{"formula": "clean m-ZrO2(-111)", "case": "F atom (bonded to Xe) of intact adsorbed XeF2, coverage = 0.75/nm2", "xc": "r²SCAN ΔSCF on r²SCAN+rVV10 geometries", "remark": "not checked against measurements; at best metastable, as a reacted form is lower", "initial-state part of the F 1s shift (relative to F bonded to Xe in gaseous XeF2) [eV]": 1.00}
{"formula": "Si0.5Ge0.5(100), with OH on each dimer's Si and H on its Ge, on alternate sides of the row", "case": "F atom (in F4S, which has no bond to the surface; bonded to S; accepting an H bond from O; one of 2 alike) of reacted SF6 (split into F4S (with no bond to the surface) and 2 × F (on Si)), coverage 0.82 per nm²", "xc": "r²SCAN ΔSCF on r²SCAN+rVV10 geometries", "remark": "not checked against measurements; one random arrangement of the alloy; other products may be lower", "initial-state part of the F 1s shift (relative to F bonded to S in gaseous SF6) [eV]": -2.15}